Calculated properties

compound & symmetry & theory & result \\
\hline
Ba4PtIn & P21/m & DFT-r2SCAN & theoretical E_gap with SO coupling 0.00 eV \\
SrPuN2 & R-3m & r2SCAN shifted to the HSE06 gap & zero-frequency electronic refractive index 3.04; electronic part of the relative permittivity (εel) 9.22; n(589 nm) 3.82; long-wavelength Δn 0.063; birefringence at 589 nm 1.800; direct absorption edge (α = 1 μm⁻¹) 1.16 eV \\
Mg4Cu3Au & P4/mmm & DFT-r2SCAN & real relative permittivity (n² − k²) at 633 nm -21; Im(ε) at 633 nm 16 \\
ordered CuBr0.5Cl0.5 & I-42d & DFT-HSE06 & theoretical bandgap 2.31 eV \\
In3(BF4)2 & R-3m & DFT-r2SCAN & 5s-projected electron count per In site in the occupied bands 1.6; indium 5s band centre (filled states only, Fermi level at zero) -3.99 eV; 5p-projected electron count per In site in the occupied bands 0.9; indium 5p band centre (filled states only, Fermi level at zero) -3.39 eV; 2p-projected electron count per B site in the occupied bands 0.8; boron 2p band centre (filled states only, Fermi level at zero) -9.07 eV \\
Ca2InGa6 & P-3m1 & DFT-r2SCAN & absolute value of eQV_zz/h at the indium nucleus 51.0 MHz; highest In NQR frequency 8.49 MHz; Vzz at the Ga nucleus -4.13 ×10²¹ V/m²; (Vxx − Vyy)/Vzz at the Ga site 0.97; absolute value of eQV_zz/h at the gallium nucleus 17.1 MHz; highest Ga NQR frequency 9.79 MHz \\
SbP2O7 & P21 & r2SCAN shifted to the HSE06 gap & n(589 nm) at 23° from c 0.08; index of refraction along b at a wavelength of 589 nm 0.06; 589 nm refractive index along an indicatrix axis inclined at 42° to a 1.41 \\
AuIrTe2 & R-3m & r2SCAN+rVV10 & dNN(Au–Te) 2.58 Å; dNN(Ir–Te) 2.65 Å \\
CaPd3Bi2 & C2/m & DFT-r2SCAN & ρλ along the worst axis 36.5 ×10⁻¹⁶ Ω m² \\
Y3Ag2Al9 & Immm & DFT-r2SCAN & mean interband ε″ (800–2500 nm) 41 \\
K2AmP4O12 & I-4 & DFT-r2SCAN & ab-plane effective electron mass 0.50 m₀; effective mass of electrons along the crystallographic c axis 0.54 m₀ \\
Ta6MnAl & Pm-3 & DFT-r2SCAN & shortest Ta–Ta distance 2.55 Å; dNN(Ta–Mn) 2.88 Å; dNN(Ta–Al) 2.89 Å \\